TlSe-type thallium indium diselenide
functional: HSEsol
calculated least direct gap: 0.95 eV
density: 7.25 g/cm³
energy above competing phases: -47 meV/atom
observed: smallest direct gap 1.36 eV (TlSe type, single crystal, forbidden direct transition fit, optical absorption), density 7.18 g/cm³ (tetragonal, single crystal, 293 K)

CrBaO3 (space group I4/mcm, No. 140)
functional: r2SCAN meta-GGA
density: 6.56 g/cm³
energy above competing phases: 111 meV/atom
cohesive energy: 5.39 eV/atom

MnLiSbO4 (space group P4/nmm, No. 129)
functional: r2SCAN+U
formation energy: -1.84 eV/atom

Fe3Ca2O8 (space group P-1, No. 2)
functional: r2SCAN meta-GGA
net magnetic moment: 0.00 μB/atom

CuPdLa2Ge6 (space group P4mm, No. 99)
functional: GGA-PBEsol
density: 7.55 g/cm³
states at Fermi level: 0.28 per eV per atom

orthorhombic yttrium nickelate perovskite
functional: r2SCAN+rVV10
formation energy: -2.59 eV/atom

SnPdY (space group Pnma, No. 62)
functional: r2SCAN meta-GGA
density: 7.88 g/cm³
energy above competing phases: -53 meV/atom
cohesive energy: 4.82 eV/atom
states at Fermi level: 0.43 per eV per atom

Fe2Rb2O5 (space group P4/nmm, No. 129)
functional: r2SCAN+U
volume: 16.2 Å³/atom

TaRb3Te4 (space group I-43m, No. 217)
functional: HSE06 hybrid DFT
calculated least direct gap: 2.05 eV

RhTeCl (space group P6_3/mmc, No. 194)
functional: r2SCAN meta-GGA
electronic permittivity: 9.01

ZnSr2O2Cl2 (space group I4/mmm, No. 139)
functional: an optimally tuned hybrid (PBE-based)
tuned share of exact exchange at short range: 24.5 %
spread of the Wannier function that it's tuned on: 1.24 Å²

Zn2Co3 (space group P4_12_12, No. 92)
functional: r2SCAN meta-GGA
formation energy: 0.00 eV/atom

Mo6AgS8 Chevrel phase
functional: r2SCAN meta-GGA
volume: 18.3 Å³/atom

YBC3 (space group Pbam, No. 55)
functional: GGA-PBE
density: 4.47 g/cm³
energy above competing phases: 62 meV/atom
cohesive energy: 7.05 eV/atom
states at Fermi level: 0.17 per eV per atom

CrLi2O3 (space group Cm, No. 8)
functional: r2SCAN+U
volume: 8.4 Å³/atom

RbSbO2 (space group C2/c)
functional: GGA-PBEsol
formation energy: -1.53 eV/atom

Ni15Mn2Ca2 (space group R-3m, No. 166)
functional: r2SCAN meta-GGA
density: 7.37 g/cm³
energy above competing phases: 33 meV/atom
cohesive energy: 4.33 eV/atom
states at Fermi level: 0.94 per eV per atom

MnFeO(AsO4) (space group C2/c)
functional: r2SCAN+U
density: 4.49 g/cm³

NaBH4 (sodium tetrahydroborate) (space group R-3m, No. 166)
functional: GGA-PBE
bulk modulus: 19 GPa
observed: NaBH4 (Fm-3m): bulk modulus 15 GPa

Co2KF6 (space group F-43m, No. 216)
functional: HSE06 hybrid DFT
net magnetic moment: 0.00 μB/atom

Rb2Ge2O3 (space group R-3m, No. 166)
functional: GW (G0W0 from HSE06)
calculated band gap: 3.16 eV

V2NiC2 (space group I4/mmm)
functional: r2SCAN meta-GGA
shear modulus: 149.2 GPa
Young's modulus: 375 GPa

GaCuNi2Ge (space group Pnma, No. 62), no spin
functional: r2SCAN meta-GGA
formation energy: -0.20 eV/atom

double perovskite CuBiCs2Cl6
functional: r2SCAN+rVV10
net magnetic moment: 0.00 μB/atom